Simulation summary

germanium (Ge), Mo_Ge defect, lowest formation energy configuration for each q by HSE06 (remark: the spin is unsure) → lowest principal value of the elastic dipole (positive if it expands the crystal) (charge -1, Fermi level at the valence band top) 1.4 eV, middle principal value of the elastic dipole (positive if it expands the crystal) (charge -1, Fermi level at the valence band top) 1.4 eV, highest principal value of the elastic dipole (positive if it expands the crystal) (charge -1, Fermi level at the valence band top) 2.8 eV
quartz (silica) in #154, Al_Si–As_Si center, lowest formation energy configuration for each q by DD-r2SCAN (remark: the pair may not be bound; not checked against measurements) → lowest principal value of the elastic dipole (positive if it expands the crystal) (charge -2, Fermi level at the valence band top) -1.6 eV, middle principal value of the elastic dipole (positive if it expands the crystal) (charge -2, Fermi level at the valence band top) 3.9 eV, highest principal value of the elastic dipole (positive if it expands the crystal) (charge -2, Fermi level at the valence band top) 16.3 eV